| formula | space group | case | method | remark | result |
|---|---|---|---|---|---|
| hydroxylated m-HfO2(-111) (2.3 terminal OH and 2.3 μ-OH per nm²) | - | band of the skeletal bend at W bonded to five F and two O (mixed with the skeletal bend at Hf bonded to F and six O; the 3rd highest in wavenumber of 3 such; one mode per cell) at the reacting site after the step O-H* + WF6 → O-WF5* + HF, computational cell 1.3 nm² in area | rev-vdW-DF2 | not checked against measurements; the product may have lower forms; less sure, as it couples to atoms that were held | IR band intensity per simulation cell (electric field along the surface normal) 14 km/mol |
| F on O's site in amorphous InGaZnO4 of low density (4.75 g/cm³) | - | at an O site originally bonded to Ga at 1.88 Å, In at 2.10 Å, In at 2.22 Å, Zn at 2.47 Å, Fermi level at the conduction band minimum, against ½F2 and ½O2 | r2SCAN | a learned potential made the glass; not checked against measurements; one site in one model; may include the glass's own relaxation; in a larger cell the conduction band may take its electrons | ΔE_f (charge -1) 0.37 eV |
| Si-Si oxidation step for Si in HCl/H2O2/H2O solution (cluster model: SiH2(SiH3)-SiH3) | - | 3 more explicit waters, c(etchant) = 1 mol/L, etchant preassembled, oxidation in one step | B3LYP-D4/C-PCM | this method missed its lab check | ΔG(lower → upper point) at T = 25 °C using the barrier-determining pair from ωB97M-V 123.8 kJ/mol |
| wurtzite GaN | P63mc | Zn at an interstitial site (Zn(i)), direction-averaged, defect charge +2, carrier-phonon scattering not included | r2SCAN + T-matrix and Boltzmann transport | this method missed its lab check on dopants that give free carriers; the defect's scattering is probably a little low | n_defect for a 10% reduction in κ_L at 300 K 4.1e+18 per cm³; n_defect for a 50% reduction in κ_L at 300 K 5.9e+19 per cm³ |